WMo3Se8 in Imm2, neutral W-on-Mo antisite (site 1 of 2), 24-atom cell, from the pure elements by optB88-vdW (remark: doubtful: it includes the strain energy of another functional's geometry) -> defect formation energy 0.35 eV
WMoS4, neutral S-on-Mo antisite in a sheet, 24-atom cell, from the pure elements by DFT-PBEsol -> defect formation energy 6.14 eV
NbW4S10 in Cm, No. 8, neutral vacant sulfur site (Va_S) (site 3 of 10), 30-atom simulation cell, with respect to the elemental phases by rev-vdW-DF2 (remark: doubtful: it includes the strain energy of another functional's geometry) -> defect formation energy 3.44 eV
CsPbIrH6 in P3m1, neutral Cs vacancy, 72-atom cell, from the pure elements by DFT-PBEsol -> defect formation energy 2.71 eV